Relaxed structures from a DFT study of Cl at the coincidence interface of Mo(110) with β-Si3N4(0001)

They can include metastable forms and reference structures, such as a clean host or a free molecule. Learned potentials proposed many of the starting structures, and made any amorphous part.

A periodic cell (ClMo89N64Si48), relaxed in r2SCAN with the first 43 atoms held:
202
Lattice="0 7.7175 0 -13.6428 0 0 -1.589 -1.1952 25.0863" pbc="T T T"
Mo -8.42 0.877 0.298
Mo -11.044 1.123 0.42
Mo -5.679 1.087 0.377
Mo -12.134 3.573 0.398
Mo -6.43 3.648 0.365
Mo -1.152 3.65 0.389
Mo -9.145 3.692 0.401
Mo -12.894 6.326 0.419
Mo -1.97 6.362 0.403
Mo -0.095 1.065 0.539
Mo -3.803 3.901 0.468
Mo -4.747 6.328 0.488
Mo -2.956 1.171 0.599
Mo -10.226 6.048 0.669
Mo -7.429 6.262 0.733
N -11.529 1.501 22.033
N -2.222 1.028 22.066
N -6.637 1.457 22.091
Si -14.833 2.458 22.116
N -9.056 4.964 22.099
N -4.761 5.199 22.065
N -13.46 5.405 22.12
Si -10.848 -0.092 22.189
Si -8.401 1.648 22.213
Si -4.013 3.615 22.18
N -2.261 3.849 22.215
Si -1.586 5.47 22.223
Si -7.99 6.339 22.232
N -9.079 0.025 22.329
N -4.514 -0.034 23.431
Si -12.052 2.371 23.426
N -13.751 2.521 23.428
Si -2.784 0.249 23.51
Si -5.623 1.343 23.496
Si -12.49 5.491 23.542
Si -5.175 6.053 23.508
N -11.491 -0.788 23.635
N -8.998 2.539 23.582
N -4.45 2.666 23.573
N -11.335 4.028 23.596
Si -9.538 4.213 23.588
N -6.906 6.341 23.62
N -2.11 6.243 23.74
Mo -10.123 2.326 2.569
Mo -7.383 2.37 2.603
Mo -13.786 4.949 2.593
Mo -11.955 7.491 2.635
Mo -12.874 2.363 2.695
Mo -4.678 2.414 2.677
Mo -1.948 2.417 2.653
Mo -11.045 4.878 2.681
Mo -8.278 4.891 2.738
Mo -5.572 4.941 2.724
Mo -2.857 4.984 2.675
Mo -9.219 7.517 2.686
Mo -3.785 7.529 2.68
Mo -1.047 7.51 2.665
Mo -6.469 7.58 2.726
Mo -11.011 1.047 4.89
Mo -13.753 1.055 4.876
Mo -8.297 1.057 4.886
Mo -5.56 1.064 4.898
Mo -2.832 1.06 4.899
Mo -11.926 3.606 4.869
Mo -9.188 3.607 4.887
Mo -6.463 3.621 4.917
Mo -3.739 3.635 4.9
Mo -1.016 3.638 4.895
Mo -12.834 6.196 4.867
Mo -10.107 6.193 4.89
Mo -7.38 6.202 4.927
Mo -4.655 6.197 4.922
Mo -1.922 6.203 4.896
Mo -11.896 -0.264 7.082
Mo -3.718 -0.252 7.133
Mo -0.993 -0.255 7.113
Mo -9.162 -0.243 7.123
Mo -6.443 -0.245 7.145
Mo -12.812 2.307 7.095
Mo -10.077 2.319 7.104
Mo -7.335 2.331 7.142
Mo -4.607 2.318 7.138
Mo -1.905 2.325 7.107
Mo -13.713 4.878 7.098
Mo -10.989 4.878 7.096
Mo -8.259 4.887 7.124
Mo -2.8 4.907 7.142
Mo -5.521 4.901 7.157
Mo -8.234 1.033 9.344
Mo -13.7 1.064 9.291
Mo -10.994 1.063 9.313
Mo -11.861 3.578 9.337
Mo -9.144 3.606 9.345
Mo -6.416 3.566 9.337
Mo -0.953 3.572 9.309
Mo -12.802 6.136 9.266
Mo -10.046 6.133 9.318
Mo -1.863 6.132 9.332
Mo -2.769 0.943 9.38
Mo -5.503 0.951 9.391
Mo -3.7 3.523 9.365
Mo -4.611 6.11 9.395
Mo -7.307 6.16 9.391
Mo -11.928 -0.397 11.281
Mo -9.168 -0.193 11.401
Mo -2.689 4.744 11.436
Mo -7.282 2.328 11.52
Mo -13.501 4.809 11.506
Mo -6.374 -0.183 11.637
Mo -1.867 2.011 11.571
Mo -4.498 2.222 11.579
Mo -10.106 2.309 11.565
Mo -12.767 2.351 11.621
Mo -8.202 4.796 11.566
Mo -10.864 4.941 11.623
Mo -3.626 -0.344 11.657
Mo -5.536 4.875 11.659
Cl -13.904 0.277 12.593
N -3.019 1.043 13.087
N -11.464 1.666 13.432
Si -11.01 -0.077 13.513
N -6.828 1.383 13.482
N -9.239 4.999 13.481
Si -1.813 5.795 13.497
N -9.245 0.028 13.643
Si -8.572 1.659 13.601
Si -14.438 3.431 13.55
Si -4.164 3.69 13.586
N -2.446 4.101 13.585
N -4.981 5.235 13.586
Si -8.153 6.368 13.589
N -13.786 5.153 13.693
Si -3.064 0.384 14.796
N -4.776 0.052 14.889
Si -5.792 1.469 14.892
Si -12.095 2.403 14.88
N -11.467 4.032 14.863
Si -9.708 4.159 14.913
Si -12.562 5.394 14.945
Si -5.432 6.157 14.948
N -13.866 2.6 14.958
N -8.98 2.567 15.024
N -4.673 2.832 15.005
N -7.171 6.332 15.012
N -2.191 6.576 14.97
N -11.572 6.833 14.96
N -2.426 1.181 16.279
N -11.664 1.527 16.339
Si -1.31 2.551 16.327
N -2.357 3.984 16.319
Si -10.962 -0.084 16.389
N -9.2 0.085 16.407
N -6.721 1.518 16.386
Si -8.473 1.693 16.436
Si -4.123 3.734 16.394
N -9.214 4.978 16.393
N -4.89 5.319 16.384
N -13.529 5.43 16.405
Si -1.652 5.612 16.369
Si -8.158 6.38 16.439
N -4.637 0.071 17.781
Si -2.882 0.293 17.75
Si -5.684 1.486 17.794
Si -12.184 2.347 17.775
N -13.954 2.477 17.773
N -4.607 2.883 17.828
N -11.472 3.958 17.806
Si -9.707 4.133 17.833
Si -12.512 5.382 17.821
Si -5.355 6.175 17.817
N -2.122 6.415 17.832
N -11.446 6.787 17.835
N -8.941 2.542 17.875
N -7.124 6.35 17.853
N -2.332 1.082 19.215
N -11.65 1.488 19.202
N -6.65 1.505 19.249
Si -1.274 2.494 19.226
N -2.317 3.915 19.249
N -4.844 5.297 19.235
Si -10.893 -0.106 19.273
N -9.133 0.068 19.323
Si -8.413 1.678 19.299
Si -4.073 3.708 19.264
N -9.156 4.957 19.271
N -13.48 5.397 19.272
Si -1.61 5.53 19.272
Si -8.088 6.363 19.312
Si -12.123 2.341 20.633
N -13.888 2.473 20.638
N -11.386 -0.939 20.731
N -4.583 0.022 20.689
Si -2.822 0.211 20.651
Si -5.628 1.446 20.662
N -8.888 2.505 20.747
N -4.542 2.829 20.695
N -11.409 3.952 20.721
Si -9.634 4.107 20.712
Si -12.453 5.376 20.689
Si -5.3 6.125 20.684
N -7.06 6.334 20.733
N -2.097 6.327 20.743

A periodic cell (ClMo89N64Si48), relaxed in r2SCAN with the first 43 atoms held:
202
Lattice="0 7.7175 0 -13.6428 0 0 -1.589 -1.1952 25.0863" pbc="T T T"
Mo -8.42 0.877 0.298
Mo -11.044 1.123 0.42
Mo -5.679 1.087 0.377
Mo -12.134 3.573 0.398
Mo -6.43 3.648 0.365
Mo -1.152 3.65 0.389
Mo -9.145 3.692 0.401
Mo -12.894 6.326 0.419
Mo -1.97 6.362 0.403
Mo -0.095 1.065 0.539
Mo -3.803 3.901 0.468
Mo -4.747 6.328 0.488
Mo -2.956 1.171 0.599
Mo -10.226 6.048 0.669
Mo -7.429 6.262 0.733
N -11.529 1.501 22.033
N -2.222 1.028 22.066
N -6.637 1.457 22.091
Si -14.833 2.458 22.116
N -9.056 4.964 22.099
N -4.761 5.199 22.065
N -13.46 5.405 22.12
Si -10.848 -0.092 22.189
Si -8.401 1.648 22.213
Si -4.013 3.615 22.18
N -2.261 3.849 22.215
Si -1.586 5.47 22.223
Si -7.99 6.339 22.232
N -9.079 0.025 22.329
N -4.514 -0.034 23.431
Si -12.052 2.371 23.426
N -13.751 2.521 23.428
Si -2.784 0.249 23.51
Si -5.623 1.343 23.496
Si -12.49 5.491 23.542
Si -5.175 6.053 23.508
N -11.491 -0.788 23.635
N -8.998 2.539 23.582
N -4.45 2.666 23.573
N -11.335 4.028 23.596
Si -9.538 4.213 23.588
N -6.906 6.341 23.62
N -2.11 6.243 23.74
Mo -10.157 2.367 2.58
Mo -7.412 2.413 2.603
Mo -0.174 4.985 2.603
Mo -11.987 7.525 2.642
Mo -6.505 -0.093 2.716
Mo -12.906 2.402 2.701
Mo -4.705 2.45 2.678
Mo -1.978 2.455 2.659
Mo -11.084 4.922 2.688
Mo -8.312 4.936 2.747
Mo -5.597 4.978 2.726
Mo -2.883 5.021 2.676
Mo -1.074 7.55 2.674
Mo -9.251 7.558 2.682
Mo -3.813 7.566 2.683
Mo -13.811 1.136 4.895
Mo -11.074 1.12 4.902
Mo -8.355 1.138 4.888
Mo -5.609 1.147 4.891
Mo -2.883 1.145 4.917
Mo -11.997 3.685 4.894
Mo -9.257 3.685 4.888
Mo -6.516 3.7 4.917
Mo -3.784 3.723 4.918
Mo -1.07 3.722 4.909
Mo -12.896 6.273 4.89
Mo -10.178 6.272 4.893
Mo -7.436 6.283 4.923
Mo -4.707 6.284 4.915
Mo -1.975 6.286 4.91
Mo -11.992 -0.142 7.122
Mo -9.25 -0.122 7.124
Mo -6.518 -0.123 7.136
Mo -3.79 -0.132 7.139
Mo -1.074 -0.136 7.14
Mo -12.905 2.434 7.13
Mo -10.17 2.431 7.104
Mo -7.431 2.446 7.123
Mo -4.692 2.449 7.13
Mo -1.985 2.444 7.149
Mo -13.812 5.002 7.149
Mo -11.079 4.997 7.117
Mo -8.355 5.018 7.106
Mo -5.607 5.009 7.154
Mo -2.882 5.018 7.16
Mo -11.082 1.166 9.329
Mo -8.341 1.17 9.336
Mo -5.656 1.151 9.326
Mo -9.237 3.7 9.33
Mo -6.522 3.791 9.303
Mo -12.887 6.281 9.339
Mo -10.175 6.265 9.334
Mo -7.437 6.318 9.327
Mo -13.833 1.191 9.372
Mo -2.907 1.154 9.374
Mo -11.962 3.699 9.366
Mo -1.082 3.734 9.408
Mo -3.8 3.765 9.425
Mo -4.71 6.344 9.389
Mo -1.998 6.31 9.429
Mo -9.228 -0.131 11.414
Mo -4.841 2.473 11.383
Mo -8.374 4.916 11.442
Mo -12.025 -0.158 11.469
Mo -13.596 4.977 11.479
Mo -1.066 -0.152 11.558
Mo -6.497 0.009 11.649
Mo -10.228 2.348 11.579
Mo -12.882 2.35 11.596
Mo -10.926 5 11.632
Mo -5.607 5.341 11.615
Mo -3.819 0.032 11.746
Mo -2.079 2.325 11.708
Mo -2.9 5.034 11.711
Cl -6.765 3.472 12.583
N -2.379 0.688 13.129
N -11.56 1.382 13.352
N -2.312 3.645 13.372
N -6.799 1.011 13.547
Si -8.486 1.518 13.48
Si -4.039 3.468 13.531
N -9.203 4.953 13.482
N -4.559 5.152 13.505
Si -1.297 6.098 13.476
Si -10.923 -0.334 13.581
N -9.195 -0.101 13.646
Si -14.264 3.331 13.593
Si -8.047 6.294 13.571
N -13.629 4.98 13.783
N -4.564 -0.056 14.754
Si -2.825 0.228 14.811
N -11.351 3.805 14.848
Si -5.218 6.029 14.85
Si -5.694 1.287 14.857
Si -12.033 2.185 14.86
N -8.86 2.427 14.946
Si -9.596 4.012 14.871
N -13.771 2.437 14.983
N -4.599 2.695 14.976
Si -12.42 5.174 15.024
N -7.001 6.137 14.96
N -1.987 6.43 15.001
N -11.457 6.625 15.036
N -2.316 1.062 16.288
N -11.572 1.366 16.342
Si -1.218 2.432 16.333
N -2.27 3.853 16.282
N -4.762 5.227 16.346
Si -10.839 -0.234 16.426
N -9.079 -0.059 16.38
N -6.612 1.376 16.363
Si -8.366 1.564 16.379
Si -4.039 3.619 16.36
N -9.111 4.847 16.353
Si -1.539 5.461 16.38
Si -8.024 6.23 16.387
N -13.423 5.256 16.452
N -4.556 -0.018 17.745
Si -2.801 0.189 17.747
Si -5.606 1.399 17.784
Si -12.103 2.241 17.762
N -13.875 2.385 17.781
N -8.857 2.434 17.82
N -4.54 2.807 17.816
N -11.383 3.85 17.799
Si -9.615 4.028 17.802
Si -5.272 6.084 17.778
N -7.039 6.242 17.83
N -2.039 6.313 17.818
Si -12.425 5.271 17.866
N -11.358 6.678 17.876
N -2.282 1.016 19.202
N -11.598 1.421 19.215
N -6.595 1.443 19.233
Si -1.222 2.429 19.218
N -2.266 3.851 19.241
N -9.094 4.884 19.24
N -4.789 5.243 19.228
Si -10.835 -0.17 19.293
N -9.076 0.003 19.314
Si -8.359 1.613 19.279
Si -4.026 3.652 19.255
N -13.428 5.329 19.29
Si -1.558 5.466 19.279
Si -8.031 6.294 19.282
Si -2.798 0.184 20.648
Si -12.099 2.314 20.621
N -13.864 2.441 20.643
N -4.559 -0.006 20.679
Si -5.605 1.419 20.667
N -8.86 2.472 20.719
N -4.519 2.803 20.697
N -11.378 3.924 20.715
Si -9.599 4.079 20.699
Si -12.424 5.344 20.711
Si -5.279 6.096 20.665
N -7.037 6.299 20.726
N -2.072 6.298 20.73
N -11.355 -0.972 20.752

A periodic cell (ClMo89N64Si48), relaxed in r2SCAN with the first 43 atoms held:
202
Lattice="0 7.7175 0 -13.6428 0 0 -1.589 -1.1952 25.0863" pbc="T T T"
Mo -8.42 0.877 0.298
Mo -11.044 1.123 0.42
Mo -5.679 1.087 0.377
Mo -12.134 3.573 0.398
Mo -6.43 3.648 0.365
Mo -1.152 3.65 0.389
Mo -9.145 3.692 0.401
Mo -12.894 6.326 0.419
Mo -1.97 6.362 0.403
Mo -0.095 1.065 0.539
Mo -3.803 3.901 0.468
Mo -4.747 6.328 0.488
Mo -2.956 1.171 0.599
Mo -10.226 6.048 0.669
Mo -7.429 6.262 0.733
N -11.529 1.501 22.033
N -2.222 1.028 22.066
N -6.637 1.457 22.091
Si -14.833 2.458 22.116
N -9.056 4.964 22.099
N -4.761 5.199 22.065
N -13.46 5.405 22.12
Si -10.848 -0.092 22.189
Si -8.401 1.648 22.213
Si -4.013 3.615 22.18
N -2.261 3.849 22.215
Si -1.586 5.47 22.223
Si -7.99 6.339 22.232
N -9.079 0.025 22.329
N -4.514 -0.034 23.431
Si -12.052 2.371 23.426
N -13.751 2.521 23.428
Si -2.784 0.249 23.51
Si -5.623 1.343 23.496
Si -12.49 5.491 23.542
Si -5.175 6.053 23.508
N -11.491 -0.788 23.635
N -8.998 2.539 23.582
N -4.45 2.666 23.573
N -11.335 4.028 23.596
Si -9.538 4.213 23.588
N -6.906 6.341 23.62
N -2.11 6.243 23.74
Mo -10.146 2.357 2.577
Mo -7.404 2.403 2.6
Mo -13.803 4.975 2.6
Mo -11.974 7.517 2.641
Mo -6.493 -0.106 2.72
Mo -12.896 2.394 2.698
Mo -4.697 2.44 2.674
Mo -1.966 2.447 2.656
Mo -11.072 4.908 2.684
Mo -8.304 4.926 2.745
Mo -5.587 4.968 2.722
Mo -2.877 5.013 2.676
Mo -9.243 7.549 2.681
Mo -1.064 7.537 2.672
Mo -3.804 7.558 2.676
Mo -13.786 1.119 4.886
Mo -11.055 1.103 4.895
Mo -8.337 1.115 4.885
Mo -5.592 1.129 4.889
Mo -2.868 1.125 4.902
Mo -11.974 3.668 4.891
Mo -9.238 3.666 4.892
Mo -6.499 3.679 4.909
Mo -3.767 3.697 4.912
Mo -1.057 3.706 4.906
Mo -12.875 6.252 4.885
Mo -10.154 6.254 4.897
Mo -7.421 6.26 4.917
Mo -4.691 6.259 4.919
Mo -1.954 6.271 4.895
Mo -11.957 -0.172 7.113
Mo -9.228 -0.164 7.115
Mo -3.763 -0.162 7.124
Mo -1.053 -0.161 7.124
Mo -6.498 -0.15 7.136
Mo -12.871 2.41 7.119
Mo -10.14 2.399 7.11
Mo -7.402 2.413 7.113
Mo -4.67 2.416 7.13
Mo -1.951 2.416 7.124
Mo -13.78 4.978 7.143
Mo -11.057 4.969 7.119
Mo -8.322 4.977 7.124
Mo -5.581 4.994 7.136
Mo -2.868 4.976 7.164
Mo -11.049 1.138 9.328
Mo -8.298 1.135 9.334
Mo -5.586 1.082 9.338
Mo -2.872 1.132 9.349
Mo -13.783 1.167 9.329
Mo -9.218 3.681 9.333
Mo -6.478 3.693 9.312
Mo -7.408 6.249 9.331
Mo -12.852 6.269 9.328
Mo -11.928 3.666 9.384
Mo -3.753 3.725 9.397
Mo -1.051 3.725 9.376
Mo -10.14 6.229 9.356
Mo -4.69 6.259 9.365
Mo -1.951 6.298 9.388
Mo -9.172 -0.159 11.405
Mo -12.005 -0.109 11.468
Mo -1.034 -0.134 11.534
Mo -7.328 2.388 11.501
Mo -8.263 4.8 11.539
Mo -13.564 4.993 11.485
Mo -6.483 -0.194 11.565
Mo -3.743 -0.068 11.596
Mo -10.109 2.333 11.599
Mo -1.963 2.292 11.626
Mo -12.91 2.376 11.588
Mo -10.922 5.026 11.604
Mo -2.823 5.125 11.618
Mo -5.593 5.16 11.578
Cl -4.715 2.421 12.09
N -2.429 0.708 13.081
N -11.573 1.39 13.331
N -2.361 3.64 13.257
N -6.836 1.308 13.468
N -9.176 4.944 13.5
N -4.697 5.116 13.529
Si -1.267 6.182 13.471
Si -10.917 -0.333 13.571
Si -8.568 1.572 13.582
Si -14.29 3.365 13.554
Si -8.057 6.296 13.567
N -9.194 -0.071 13.664
Si -3.994 3.592 13.716
N -13.66 5.011 13.791
N -4.634 -0.018 14.74
Si -2.878 0.255 14.769
Si -12.067 2.205 14.836
N -11.382 3.828 14.849
Si -5.744 1.355 14.852
Si -9.634 4.049 14.9
Si -5.284 6.066 14.866
N -13.811 2.465 14.953
N -8.935 2.457 15.023
N -4.6 2.72 15.029
Si -12.445 5.195 15.021
N -7.04 6.237 14.979
N -2.036 6.451 14.978
N -11.467 6.638 15.03
N -2.35 1.08 16.265
N -11.617 1.385 16.328
Si -1.246 2.447 16.312
N -2.302 3.881 16.26
Si -10.877 -0.208 16.423
N -9.117 -0.022 16.405
N -6.649 1.417 16.363
Si -8.408 1.595 16.426
Si -4.064 3.654 16.413
N -9.135 4.884 16.372
N -13.45 5.287 16.447
N -4.802 5.254 16.354
Si -1.564 5.494 16.365
Si -8.062 6.278 16.407
N -4.58 0.005 17.742
Si -2.822 0.209 17.735
Si -5.632 1.416 17.787
Si -12.131 2.26 17.754
N -13.904 2.405 17.765
N -4.566 2.825 17.838
N -11.407 3.87 17.795
Si -9.641 4.057 17.819
Si -5.299 6.111 17.791
N -7.063 6.274 17.84
N -2.063 6.331 17.81
N -8.882 2.464 17.855
Si -12.449 5.291 17.862
N -11.384 6.697 17.872
N -2.297 1.027 19.195
N -11.618 1.435 19.205
N -6.612 1.454 19.238
Si -1.238 2.441 19.213
N -2.283 3.865 19.232
N -4.805 5.259 19.23
Si -10.854 -0.155 19.291
N -9.094 0.019 19.321
Si -8.376 1.628 19.297
Si -4.041 3.669 19.271
N -9.113 4.905 19.252
N -13.444 5.342 19.288
Si -1.573 5.48 19.274
Si -8.049 6.313 19.296
Si -2.803 0.19 20.648
Si -12.108 2.318 20.622
N -13.874 2.447 20.635
N -11.365 -0.965 20.747
N -4.565 0.002 20.677
Si -5.612 1.423 20.669
N -8.869 2.482 20.731
N -4.526 2.809 20.7
N -11.388 3.93 20.713
Si -9.611 4.087 20.707
Si -12.433 5.35 20.709
Si -5.285 6.105 20.674
N -7.043 6.309 20.728
N -2.079 6.304 20.729

A periodic cell (ClMo89N64Si48), relaxed in r2SCAN with the first 43 atoms held:
202
Lattice="0 7.7175 0 -13.6428 0 0 -1.589 -1.1952 25.0863" pbc="T T T"
Mo -8.42 0.877 0.298
Mo -11.044 1.123 0.42
Mo -5.679 1.087 0.377
Mo -12.134 3.573 0.398
Mo -6.43 3.648 0.365
Mo -1.152 3.65 0.389
Mo -9.145 3.692 0.401
Mo -12.894 6.326 0.419
Mo -1.97 6.362 0.403
Mo -0.095 1.065 0.539
Mo -3.803 3.901 0.468
Mo -4.747 6.328 0.488
Mo -2.956 1.171 0.599
Mo -10.226 6.048 0.669
Mo -7.429 6.262 0.733
N -11.529 1.501 22.033
N -2.222 1.028 22.066
N -6.637 1.457 22.091
Si -14.833 2.458 22.116
N -9.056 4.964 22.099
N -4.761 5.199 22.065
N -13.46 5.405 22.12
Si -10.848 -0.092 22.189
Si -8.401 1.648 22.213
Si -4.013 3.615 22.18
N -2.261 3.849 22.215
Si -1.586 5.47 22.223
Si -7.99 6.339 22.232
N -9.079 0.025 22.329
N -4.514 -0.034 23.431
Si -12.052 2.371 23.426
N -13.751 2.521 23.428
Si -2.784 0.249 23.51
Si -5.623 1.343 23.496
Si -12.49 5.491 23.542
Si -5.175 6.053 23.508
N -11.491 -0.788 23.635
N -8.998 2.539 23.582
N -4.45 2.666 23.573
N -11.335 4.028 23.596
Si -9.538 4.213 23.588
N -6.906 6.341 23.62
N -2.11 6.243 23.74
Mo -10.152 2.361 2.583
Mo -7.409 2.407 2.602
Mo -13.804 4.98 2.607
Mo -11.976 7.521 2.647
Mo -6.502 -0.102 2.719
Mo -12.897 2.395 2.698
Mo -4.701 2.444 2.671
Mo -1.965 2.45 2.658
Mo -11.072 4.914 2.69
Mo -8.314 4.931 2.749
Mo -5.591 4.973 2.721
Mo -2.876 5.014 2.672
Mo -1.065 7.542 2.671
Mo -9.249 7.555 2.685
Mo -3.806 7.561 2.679
Mo -13.789 1.118 4.891
Mo -11.064 1.113 4.91
Mo -8.352 1.119 4.891
Mo -5.6 1.132 4.886
Mo -2.87 1.124 4.899
Mo -11.982 3.673 4.904
Mo -9.249 3.674 4.902
Mo -6.513 3.688 4.909
Mo -3.77 3.703 4.9
Mo -1.052 3.704 4.902
Mo -12.881 6.258 4.888
Mo -10.168 6.26 4.913
Mo -7.428 6.268 4.914
Mo -4.698 6.264 4.905
Mo -1.961 6.27 4.906
Mo -9.233 -0.161 7.119
Mo -6.508 -0.16 7.128
Mo -3.768 -0.157 7.123
Mo -1.048 -0.155 7.131
Mo -11.964 -0.147 7.149
Mo -12.877 2.428 7.134
Mo -10.148 2.417 7.13
Mo -7.41 2.421 7.11
Mo -4.675 2.419 7.105
Mo -1.959 2.424 7.125
Mo -13.781 4.992 7.147
Mo -11.063 4.985 7.145
Mo -8.345 4.984 7.133
Mo -5.582 4.992 7.13
Mo -2.865 4.997 7.137
Mo -8.294 1.143 9.306
Mo -5.598 1.066 9.296
Mo -2.886 1.103 9.345
Mo -6.496 3.712 9.269
Mo -11.068 1.091 9.367
Mo -13.836 1.175 9.368
Mo -11.982 3.704 9.38
Mo -9.199 3.676 9.371
Mo -3.768 3.715 9.366
Mo -1.081 3.718 9.376
Mo -7.397 6.249 9.359
Mo -12.875 6.27 9.358
Mo -10.14 6.279 9.402
Mo -4.701 6.26 9.406
Mo -1.989 6.28 9.398
Mo -9.153 -0.032 11.386
Mo -4.71 2.436 11.364
Mo -1.087 -0.165 11.547
Mo -7.296 2.442 11.494
Cl -10.687 3.025 11.465
Mo -8.146 4.889 11.52
Mo -13.634 5.001 11.463
Mo -12.115 -0.102 11.559
Mo -6.458 -0.072 11.605
Mo -13.019 2.331 11.581
Mo -2.842 5.001 11.648
Mo -3.787 -0.054 11.732
Mo -2.083 2.299 11.729
Mo -5.61 5.031 11.657
Mo -10.834 5.42 11.788
N -2.365 0.688 13.139
N -11.801 1.117 13.434
N -6.703 1.297 13.439
N -2.358 3.673 13.368
Si -8.424 1.604 13.525
Si -4.098 3.515 13.512
N -9.218 5.027 13.459
N -4.669 5.175 13.516
Si -1.319 6.097 13.468
Si -8.02 6.342 13.548
Si -10.873 -0.385 13.642
N -9.158 0.004 13.624
Si -14.309 3.351 13.598
N -13.637 4.991 13.772
N -4.58 -0.011 14.746
Si -2.829 0.24 14.809
Si -5.665 1.377 14.844
Si -12.098 2.109 14.838
N -11.374 3.751 14.794
Si -9.633 4.053 14.858
Si -5.258 6.085 14.868
N -13.815 2.466 14.989
N -8.891 2.472 14.95
N -4.597 2.756 14.981
Si -12.424 5.138 15.021
N -7.024 6.249 14.97
N -2.01 6.43 14.996
N -11.393 6.545 15.087
N -2.332 1.074 16.29
N -11.616 1.345 16.344
N -6.626 1.414 16.335
Si -1.243 2.451 16.342
N -2.285 3.876 16.295
N -9.121 4.871 16.346
N -4.786 5.265 16.346
Si -10.857 -0.239 16.45
N -9.102 -0.024 16.388
Si -8.386 1.595 16.381
Si -4.048 3.663 16.364
N -13.431 5.26 16.448
Si -1.546 5.476 16.381
Si -8.049 6.271 16.394
N -4.573 0.004 17.744
Si -2.814 0.202 17.749
Si -5.621 1.423 17.771
Si -12.12 2.243 17.757
N -13.89 2.398 17.784
N -8.866 2.454 17.822
N -4.556 2.833 17.808
N -11.392 3.854 17.782
Si -9.625 4.046 17.798
Si -5.29 6.109 17.785
N -7.057 6.265 17.832
N -2.046 6.328 17.819
Si -12.436 5.273 17.866
N -11.365 6.675 17.897
N -2.293 1.026 19.204
N -11.608 1.428 19.213
N -6.604 1.456 19.225
Si -1.232 2.438 19.222
N -2.277 3.861 19.242
N -9.102 4.894 19.24
N -4.799 5.257 19.226
Si -10.844 -0.162 19.302
N -9.086 0.014 19.317
Si -8.367 1.624 19.279
Si -4.037 3.665 19.254
N -13.436 5.331 19.29
Si -1.566 5.474 19.279
Si -8.042 6.306 19.287
Si -12.103 2.317 20.622
N -13.868 2.445 20.642
N -4.565 0 20.678
Si -2.803 0.188 20.65
Si -5.61 1.424 20.662
N -8.863 2.477 20.721
N -4.525 2.81 20.693
N -11.382 3.928 20.71
Si -9.604 4.083 20.699
Si -12.429 5.347 20.711
Si -5.283 6.101 20.669
N -7.042 6.305 20.726
N -2.076 6.303 20.732
N -11.36 -0.97 20.756
